{"formula": "wurtzite AlN alloyed with Zn and Ti at 8.33% and 8.33% of the cation sites, respectively", "case": "(0001) film, equibiaxial strain -2%, one SQS realization (Al40Zn4Ti4N48), single polarization domain", "xc": "r2SCAN+rVV10", "remark": "this method missed its lab check", "piezoelectric strain coefficient d33,f of a clamped thin film, normal to the film plane [pm/V]": 3.33}
{"formula": "polar o-Hf0.5Zr0.5O2 co-doped with cation-site V (12.5%) and anion-site N (6.25%)", "case": "stress-free, one Hf14Zr14V4O60N4 SQS, monodomain, 1 = long axis, 3 = polarization direction with fluorite as the nonpolar reference", "xc": "LDA", "remark": "not checked against measurements", "film piezoelectric modulus d33,f under substrate clamping, along c [pm/V]": -5.94}
{"formula": "polar Pca2₁ phase of Hf0.5Zr0.5O2 with 6.25 cat.% Gd and compensating vacancies on 1.56% of O sites", "case": "(111) thin film under 0% epitaxial strain, equal biaxial, one Hf15Zr15Gd2O63 SQS supercell, single-domain, Cartesian 1 along the longest lattice vector of the polar cell, 3 along +P with fluorite as the zero of polarization", "xc": "r2SCAN+rVV10", "remark": "not checked against measurements", "piezoelectric strain coefficient d33,f of a clamped thin film, normal to the film plane [pm/V]": -2.37}
{"formula": "polar orthorhombic (Pca21) Hf0.5Zr0.5O2 with Al on 6.25% of the cation sites and compensating vacancies on 1.56% of the O sites", "case": "(001) film at -2% biaxial strain, one quasi-random Hf15Zr15Al2O63 cell, single domain, axis 1 the long one and 3 along the polarization as counted from fluorite", "xc": "PBEsol", "remark": "not checked against measurements", "piezoelectric strain coefficient d33,f of a clamped thin film, normal to the film plane [pm/V]": -1.15}
{"formula": "wurtzite AlN with B on 4.17% of the cation sites", "case": "(0001) film at 0% biaxial strain, one quasi-random Al46B2N48 cell, single domain", "xc": "PBEsol", "remark": "the same calculation in r2SCAN+rVV10 missed its lab check", "piezoelectric strain coefficient d33,f of a clamped thin film, normal to the film plane [pm/V]": 4.30}
{"formula": "Pca2₁ ZrO2 with 12.5% Ti on the cation sites", "case": "stress-free, one Zr28Ti4O64 SQS, monodomain, 1 = long axis, 3 = polarization direction with fluorite as the nonpolar reference", "xc": "r2SCAN", "remark": "not checked against measurements", "film piezoelectric modulus d33,f under substrate clamping, along c [pm/V]": -7.67}
{"formula": "polar orthorhombic (Pca21) HfO2 with Ca on 3.12% of the cation sites and compensating vacancies on 1.56% of the O sites", "case": "(111) film at +2% biaxial strain, one quasi-random Hf31CaO63 cell, single domain, axis 1 the long one and 3 along the polarization as counted from fluorite", "xc": "r2SCAN+rVV10", "remark": "not checked against measurements", "piezoelectric strain coefficient d33,f of a clamped thin film, normal to the film plane [pm/V]": -0.41}
{"formula": "wurtzite AlN with Mg on 33.3% of the cation sites and Ta on 16.7% of the cation sites", "case": "stress-free, one quasi-random Al24Mg16Ta8N48 cell, single domain", "xc": "HSE06", "remark": "the same calculation in r2SCAN+rVV10 missed its lab check; functionals disagree widely", "film piezoelectric modulus d33,f under substrate clamping, along c [pm/V]": 21.16}
{"formula": "wurtzite ZnO with Cd on 25% of the cation sites", "case": "(0001) film at -1% biaxial strain, one quasi-random Zn36Cd12O48 cell, single domain", "xc": "r2SCAN+rVV10", "remark": "this method missed its lab check", "piezoelectric strain coefficient d33,f of a clamped thin film, normal to the film plane [pm/V]": 6.45}
{"formula": "wurtzite GaN alloyed with Mg and Hf at 8.33% and 8.33% of the cation sites, respectively", "case": "(0001) film, equibiaxial strain -2%, one SQS realization (Ga40Mg4Hf4N48), single polarization domain", "xc": "r2SCAN+rVV10", "remark": "this method missed its lab check", "piezoelectric strain coefficient d33,f of a clamped thin film, normal to the film plane [pm/V]": 2.42}
{"formula": "wurtzite AlN containing 8.33 at.% lutetium relative to total cations", "case": "(0001) film, equibiaxial strain +2%, one SQS realization (Al44Lu4N48), single polarization domain", "xc": "r2SCAN", "remark": "the same calculation in r2SCAN+rVV10 missed its lab check", "piezoelectric strain coefficient d33,f of a clamped thin film, normal to the film plane [pm/V]": 7.44}
{"formula": "HfO2 (Pca2₁)", "case": "(111)-oriented film, ε = +1% (biaxial), monodomain, x1 along the long cell axis, x3 along P referenced to fluorite", "xc": "PBEsol", "remark": "not checked against measurements", "piezoelectric strain coefficient d33,f of a clamped thin film, normal to the film plane [pm/V]": -1.37}
{"formula": "wurtzite AlN containing 33.3 at.% scandium relative to total cations", "case": "(0001) film, equibiaxial strain -2%, one SQS realization (Al32Sc16N48), single polarization domain", "xc": "r2SCAN", "remark": "not checked against measurements", "piezoelectric strain coefficient d33,f of a clamped thin film, normal to the film plane [pm/V]": 6.45}
{"formula": "wurtzite Al0.75Sc0.25N containing 8.33 at.% boron relative to total cations", "case": "(0001) film, equibiaxial strain +2%, one SQS realization (Al32Sc12B4N48), single polarization domain", "xc": "r2SCAN+rVV10", "remark": "this method missed its lab check", "piezoelectric strain coefficient d33,f of a clamped thin film, normal to the film plane [pm/V]": 14.43}
{"formula": "wurtzite Al0.67Sc0.33N containing 16.7 at.% lanthanum relative to total cations", "case": "(0001) film, equibiaxial strain +1%, one SQS realization (Al24Sc16La8N48), single polarization domain", "xc": "r2SCAN+rVV10", "remark": "this method missed its lab check", "piezoelectric strain coefficient d33,f of a clamped thin film, normal to the film plane [pm/V]": 12.12}
{"formula": "polar Pca2₁ phase of HfO2 with 6.25 cat.% Sc and compensating vacancies on 1.56% of O sites", "case": "(111) thin film under -3% epitaxial strain, equal biaxial, one Hf30Sc2O63 SQS supercell, single-domain, Cartesian 1 along the longest lattice vector of the polar cell, 3 along +P with fluorite as the zero of polarization", "xc": "r2SCAN", "remark": "not checked against measurements", "piezoelectric strain coefficient d33,f of a clamped thin film, normal to the film plane [pm/V]": -3.09}
{"formula": "wurtzite GaN containing 16.7 at.% boron relative to total cations", "case": "(0001) film, equibiaxial strain -3%, one SQS realization (Ga40B8N48), single polarization domain", "xc": "PBEsol", "remark": "the same calculation in r2SCAN+rVV10 missed its lab check", "piezoelectric strain coefficient d33,f of a clamped thin film, normal to the film plane [pm/V]": -0.50}
{"formula": "wurtzite GaN containing 16.7 at.% yttrium relative to total cations", "case": "(0001) film, equibiaxial strain +3%, one SQS realization (Ga40Y8N48), single polarization domain", "xc": "r2SCAN+rVV10", "remark": "this method missed its lab check", "piezoelectric strain coefficient d33,f of a clamped thin film, normal to the film plane [pm/V]": 7.49}
{"formula": "polar orthorhombic (Pca21) HfO2 with Er on 6.25% of the cation sites and compensating vacancies on 1.56% of the O sites", "case": "(111) film at +2% biaxial strain, one quasi-random Hf30Er2O63 cell, single domain, axis 1 the long one and 3 along the polarization as counted from fluorite", "xc": "r2SCAN+rVV10", "remark": "not checked against measurements", "piezoelectric strain coefficient d33,f of a clamped thin film, normal to the film plane [pm/V]": -0.06}
{"formula": "wurtzite GaN alloyed with Sr and Hf at 25% and 25% of the cation sites, respectively", "case": "zero stress, one Ga24Sr12Hf12N48 special quasirandom structure (SQS), single-domain", "xc": "HSE06", "remark": "the same calculation in r2SCAN+rVV10 missed its lab check", "film piezoelectric modulus d33,f under substrate clamping, along c [pm/V]": 9.24}
{"formula": "wurtzite GaN containing 50 at.% scandium relative to total cations", "case": "(0001) film, equibiaxial strain -2%, one SQS realization (Ga24Sc24N48), single polarization domain", "xc": "PBEsol", "remark": "the same calculation in r2SCAN+rVV10 missed its lab check", "piezoelectric strain coefficient d33,f of a clamped thin film, normal to the film plane [pm/V]": 8.99}
{"formula": "wurtzite Al0.67Sc0.33N containing 16.7 at.% gallium relative to total cations", "case": "(0001) film, equibiaxial strain +1%, one SQS realization (Al24Sc16Ga8N48), single polarization domain", "xc": "r2SCAN", "remark": "the same calculation in r2SCAN+rVV10 missed its lab check", "piezoelectric strain coefficient d33,f of a clamped thin film, normal to the film plane [pm/V]": 13.19}
{"formula": "polar Pca2₁ phase of Hf0.5Zr0.5O2 with 3.12 cat.% Be and compensating vacancies on 1.56% of O sites", "case": "(001) thin film under 0% epitaxial strain, equal biaxial, one Zr16Hf15BeO63 SQS supercell, single-domain, Cartesian 1 along the longest lattice vector of the polar cell, 3 along +P with fluorite as the zero of polarization", "xc": "r2SCAN", "remark": "not checked against measurements", "piezoelectric strain coefficient d33,f of a clamped thin film, normal to the film plane [pm/V]": -3.24}
{"formula": "polar Pca2₁ phase of ZrO2 with 3.12 cat.% Zn and compensating vacancies on 1.56% of O sites", "case": "(111) thin film under +2% epitaxial strain, equal biaxial, one Zr31ZnO63 SQS supercell, single-domain, Cartesian 1 along the longest lattice vector of the polar cell, 3 along +P with fluorite as the zero of polarization", "xc": "PBEsol", "remark": "not checked against measurements", "piezoelectric strain coefficient d33,f of a clamped thin film, normal to the film plane [pm/V]": 1.16}